Computed values

amorphous Al₂O₃ surface with an OH density of 7.2 nm⁻², reaction WF6 → WF5* + F*, simulation cell cross-section 1.11 nm² / optB88-vdW//r²SCAN+rVV10 (remark: r2SCAN+rVV10 missed its lab check on barriers; a higher saddle may lie on the way; one patch of a glass that a learned potential made; other bonds change too; the saddle may be that of another motion; the slab has a lower form) / transition-state energy referenced to the reactants at infinite separation: -1.30 eV
first transition state in the aqueous oxidation of the Si-H bond of Si(OSiH3)3-H (a cluster model of silicon's native oxide) by H2O2 with F⁻, 3 further explicit waters, etchant at 1 mol/L, its parts already together, multistep oxidation; at this point: Si-O forms and H transfer / ωB97M-V/SMD//B3LYP-D4 / Wiberg bond order (WBO) of the silicon–hydrogen bond to the leaving group: 0.82 / IAO partial charge of the central Si: 1.62 e / IAO charge on the leaving H: -0.21 e / Wiberg bond order of the Si–O bond being formed: 0.34
gas-phase dissociative ionization e⁻ + AlMe3(NH3) → AlMe3 + NH3⁺ + 2 e⁻ / B2GP-PLYP-D3(BJ)//ωB97X-D3(BJ) (remark: not checked against measurements) / thermochemical reaction threshold ΔE(0 K): 11.03 eV
ZrSi2 (space group Cmcm), r2SCAN structure, axes c < a < b / r2SCAN / Fermi velocity averaged over the Fermi surface: 6.85 ×10⁵ m/s
CaF2 (space group Fm-3m), interstitial Ru, with the pure elements as reservoirs / HSE06 (remark: a lower state may be missing; a hybrid suits this metal reservoir poorly; not checked against measurements) / defect formation energy of the 0 charge state for EF at the valence band edge: 7.62 eV / defect formation energy of the -1 charge state for EF at the valence band edge: 15.86 eV / defect formation energy of the -2 charge state for EF at the valence band edge: 24.09 eV / defect formation energy of the -3 charge state for EF at the valence band edge: 33.30 eV
ScAg₄ (space group I4/m), r2SCAN lattice parameters and atomic positions / HSE06 + Boltzmann transport with a constant relaxation time (remark: the same calculation in r2SCAN missed its lab check on Hall coefficients for a constant mean free path; a component's sign depends on the scattering that is assumed) / low-field Hall coefficient R0 for H ∥ a at T = 295 K: 1.17 ×10⁻¹⁰ m³/C / low-field ordinary RH (295 K, H ∥ c): -1.12 ×10⁻¹⁰ m³/C / direction-averaged initial slope dρ_H/dB of the ordinary Hall resistivity at 295 K (negative if electron-like): 0.409 ×10⁻¹⁰ m³/C
gas-phase ion-pair formation e⁻ + ZnMe(Me-amd) → ZnMe⁺ + Me-amd⁻ + e⁻, Me-amd: N,N'-dimethylacetamidinato / PBE0-D3(BJ)//ωB97X-D3(BJ) (remark: not checked against measurements) / thermochemical reaction threshold ΔE(0 K): 9.25 eV
NH₃-promoted aqueous-phase hydrolysis of the Ta-O linkage in the TaO(OH)₂-OTaO(OH)₂ cluster representing Ta₂O₅, 3 more waters included explicitly, 1 mol dm⁻³ etchant, proceeds by hydrolysis / ωB97M-V/C-PCM//B3LYP-D4 (remark: this method missed its lab check; in ωB97M-V/SMD it lies below a neighboring minimum, so is no barrier from that side; includes the metal's uptake of water; the metal may hold too few waters; forms with a further bridge, which can be much lower, were left out) / free energy change from the separate reactants to the Ta-O bond-breaking transition state at 25 °C: -40.5 kJ/mol
single Mo adatom on one layer of pseudomorphic Pt on Ru(0001) / RPBE (remark: not checked against measurements; the added element's arrangement is assumed) / lowest-barrier direction's hop activation energy: 0.140 eV
amorphous In-Ga-Zn-O (In:Ga:Zn = 1:2:1), Ga atom (with a share of the trapped electrons; neighbours O at 1.88, 1.90 and 1.94 Å; nearest metal Ga at 2.52 Å; 1.66 Å from the defect) at an O vacancy (charge 0; the missing O was bonded to 3 Ga; nearest metals Ga at 1.5 Å, Ga at 1.7 Å, Ga at 2.6 Å, Ga at 3.4 Å and Zn at 3.4 Å) / LAK on r²SCAN geometries (remark: such values missed their lab check; a learned potential made the glass) / ⁷¹Ga QCC (C_Q): -22.5 MHz / quadrupolar asymmetry: 0.62
wurtzite-type Al₀.₇₅Sc₀.₂₅N doped with silicon on 4.17% of the cation sites and carbon on 4.17% of the anion sites, zero external stress, random alloy modelled by one Al₃₄Sc₁₂Si₂C₂N₄₆ SQS, no domain walls / LDA (remark: not checked against measurements) / piezoelectric stress constant e33: 2.68 C/m2 / piezoelectric stress constant e31: -0.81 C/m2 / piezoelectric stress constant e15: -0.28 C/m2 / effective thin-film piezoelectric coefficient e31,f: -2.44 C/m2
amorphous In-Ga-Zn-O (In:Ga:Zn = 2:1:1), In atom (bonded to 6 O at 2.15 to 2.27 Å), defect-free, melt-quenched sample 7 / r2SCAN (remark: such values missed their lab check, which had only other elements; a learned potential made the glass) / ¹¹⁵In nuclear quadrupole coupling constant (C_Q): -141 MHz / quadrupolar asymmetry: 0.49
gold (space group Fm3̄m), Fe_Au at the ISF on the (111) plane / RPBE on r²SCAN geometries (remark: not checked against measurements; an electronic state is unsure) / ΔE_seg (site adjacent to the fault plane, nearest position, negative = segregation favored): 0.051 eV / segregation energy at the lowest-energy site near the fault (negative = bound): 0.005 eV
In-Ga-O in the amorphous phase (In:Ga at. ratio 3:1), 12 O atoms (those within 4 Å of the defect) at an O vacancy (charge +2; the missing O was bonded to 1 In and 2 Ga; nearest metals Ga at 2.0 Å, Ga at 2.1 Å, In at 2.2 Å, Ga at 3.2 Å and In at 3.2 Å) / r2SCAN (remark: not checked against measurements; a learned potential made the glass; without the cell's charged background, about 0.2 eV higher per unit of positive charge) / mean initial-state O 1s core-level shift (CLS) in binding energy vs. the same atoms without the defect: 0.15 eV
neutral Ti atom interacting with a neutral Cd atom in vacuum, lowest state found, referenced to the free atoms / scalar-relativistic Hartree-Fock (remark: not checked against measurements; the basis may hold a barely bound electron too tightly) / potential energy of interaction with the atoms 0.25 Å apart: 10827.6 eV
gas-phase ligand exchange SiH2Cl2 + Al(N(CH3)2)3 → SiH2ClN(CH3)2 + Al(N(CH3)2)2Cl / PBE0-D3(BJ)//ωB97X-D3(BJ) (remark: not checked against measurements) / heat of reaction ΔH at 298 K: -61.5 kJ/mol
gas-phase electron-impact dissociative ionization e + RhF(OH) → RhF⁺ + OH + 2e / r²SCAN-D4//ωB97X-D3(BJ) (remark: not checked against measurements) / thermochemical reaction threshold ΔE(0 K): 12.57 eV
CHCHC* decomposition to CHCC* + H* on the Si termination of C49-TiSi₂(021) in the a < c < b cell setting / harmonic transition-state theory on optB88-vdW//rev-vdW-DF2 (remark: the same calculation in rev-vdW-DF2 missed its lab check on barriers; a much lower path may exist) / log10 of the forward rate constant in s⁻¹ at 200 °C: -2.0 / log10 of the forward rate constant in s⁻¹ at 300 °C: 0.7 / log10 of the forward rate constant in s⁻¹ at 400 °C: 2.6 / log10 of the reverse rate coefficient in s⁻¹ per surface site at 300 °C, for unit coverages of the reacting species: 2.9
ZnInGaO4 (space group R3m), Pt on In's site, ordered model, charge +1, no free-carrier scattering, 1e20 defects/cm³, 300 K, relaxation-time approximation / HSE06 (partly with r²SCAN force constants) + T-matrix and Boltzmann transport (remark: the same calculation in r2SCAN missed its lab check on dopants that give free carriers; the defect's scattering is probably a little low; the real, disordered material conducts heat much less well) / phonon frequency at 50% cumulative lattice thermal conductivity: 1.7 THz / mean free path below which phonons carry 50% of the heat: 190 nm
α-cristobalite SiO₂(101) surface with a single-silanol density of 4.9 nm⁻², reaction O-Sn(NMe2)3* + OH → O-Sn(NMe2)2(NMeCH2)* + H2O (hydrogen abstraction by a radical; following O-H* + Sn(NMe2)4 → O-Sn(NMe2)3* + HNMe2; the grafted Sn is bonded to one O of the surface), periodic surface cell, 1.63 nm² / transition-state theory on RPBE//r²SCAN+rVV10 (remark: not checked against measurements; depends on whether the radical takes a hydrogen bond; the products lie above the transition state; the surface has already gained unpaired spins) / log₁₀ of the first-order rate constant for reaction from the adsorbed state, in s⁻¹, at 100 °C: 7.7 / log₁₀ of the first-order rate constant for reaction from the adsorbed state, in s⁻¹, at 200 °C: 8.6 / log₁₀ of the first-order rate constant for reaction from the adsorbed state, in s⁻¹, at 300 °C: 9.2 / log₁₀ of the first-order rate constant for reaction from the adsorbed state, in s⁻¹, at 400 °C: 9.7
antipolar orthorhombic (Pbca) ZrO2 with Mg on 6.25% of the cation sites and compensating vacancies on 3.12% of the O sites, stress-free, one quasi-random Zr30Mg2O62 cell / r2SCAN (remark: not checked against measurements) / shortest pseudocubic lattice parameter: 5.050 Å / median of the three pseudocubic lattice parameters: 5.122 Å / longest cell edge in the pseudocubic setting: 5.229 Å
one K atom on a free-standing pristine MoS₂ monolayer with the trigonal prismatic 1H structure / RPBE on r²SCAN+rVV10 geometries (remark: the same calculation in r2SCAN+rVV10 missed its lab check) / E_sheet + E_free atom − E_sheet+atom at the most stable site: 1.22 eV / penetration transition-state energy vs. free atom: 9.69 eV
Sn atom inserted into amorphous SiO₂, charge state +1, averaged over the lowest-energy site in each cell / r2SCAN (remark: this method missed its lab check; a learned potential made the glass) / minimum interatomic distance to Sn: 2.42 Å
freestanding (101̄0)-oriented film of wurtzite GaN (P63mc, 6 cation layers thick), 2×1 slab model with a 33 Å² cross section, 2 HCl added to each of its two faces / LDA on r²SCAN+rVV10 geometries (remark: not checked against measurements; sensitive to the arrangement of H) / magnitude of the vacuum potential step across the slab: 0.00 eV
V_Ga decorated with H near the a-Al₂O₃/a-InGa₃Zn₂O₈ interface, in the amorphous InGa₃Zn₂O₈, 2.2 Å away from interface 1 / r2SCAN (remark: one site in one model; the glass itself may hold the carrier; includes a wider rearrangement of the stack; the same calculation in HSE06 missed its lab check) / thermodynamic transition level ε(+2/+1) relative to the valence band maximum of amorphous InGa₃Zn₂O₈: 0.26 eV / thermodynamic transition level ε(+1/0) relative to the valence band maximum of amorphous InGa₃Zn₂O₈: 0.49 eV
elementary step *Ir(hfac)(CO) → *Ir(CO) + *hfac over Ir(211), hfac: hexafluoroacetylacetonate / RPBE//rev-vdW-DF2 (remark: no saddle was found on the path; the top lies below the separated reactants or products) / energy barrier of the proposed pathway from the adsorbed reactant: -0.11 eV
amorphous In-Ga-Zn-O (In:Ga:Zn = 2:2:1), O atom (bonded to 1 In and 2 Ga; 3.23 Å from the defect) at interstitial H (charge -1; as a hydroxyl; nearest metals Ga at 2.7 Å, Zn at 2.7 Å, In at 2.9 Å, In at 2.9 Å and In at 3.1 Å) / LAK on r²SCAN geometries (remark: such values missed their lab check; a learned potential made the glass; metals trap two of the electrons, and in HSE06 such forms are almost never as stable as charge +1) / C_Q (e²qQ/h) of ¹⁷O: 5.11 MHz
Mg-substituted m-phase HfO₂ (P21/c) with a Mg cation fraction of 3.12% and a compensating O-vacancy fraction of 1.56%, epitaxial constraint: polar phase (111), biaxial strain -3%, orientation of lowest energy for this phase, 1 SQS, Hf₃₁MgO₆₃ / PBEsol (remark: not checked against measurements; the monoclinic phase is strongly distorted) / shortest pseudocubic lattice parameter: 5.007 Å / median of the three pseudocubic lattice parameters: 5.125 Å / longest cell edge in the pseudocubic setting: 5.312 Å
neutral Ir atom interacting with a neutral Hg atom in vacuum, lowest-energy state found, classical scattering from the repulsive branch, as a function of c.m. collision energy / scalar-relativistic Hartree-Fock (remark: not checked against measurements) / cross section for momentum transfer at an energy of 100 eV: 6.00 Å² / cross section for momentum transfer at an energy of 300 eV: 3.91 Å² / cross section for momentum transfer at an energy of 1000 eV: 2.31 Å² / cross section for momentum transfer at an energy of 3000 eV: 1.35 Å²
gaseous Al(iPr)Cl, name: chloro(isopropyl)aluminium / binary-encounter-Bethe (BEB) theory on Hartree-Fock orbitals with an ωB97M-V threshold (remark: not checked against measurements) / maximum total electron-impact ionization cross section: 14.5 Å² / electron energy at the peak of the ionisation cross section: 68 eV
aqueous half-reaction [Ir(OH)2(H2O)4]²⁺ + H⁺ + e⁻ ⇌ [Ir(OH)(H2O)5]²⁺ / r²SCAN-D4/SMD//B3LYP-D4 with 12 explicit outer waters (remark: the method's mean absolute error on like measurements is 0.30 V) / standard potential E° vs. SHE: 0.66 V
adsorbed SiH₃ layer on Sc/Si-terminated ScSi(010) (lattice constants c < a < b), cell cross-section 1.16 nm^2 / RPBE//rev-vdW-DF2 (remark: not checked against measurements; at best metastable in rev-vdW-DF2) / adlayer formation energy per adsorbate at 8.6/nm², with gaseous SiH₄ and H₂ as reference states: 0.30 eV